Simulation summary

monoclinic HfSnS2Se2 in C2/m / rVV10 / E_form: -0.86 eV per atom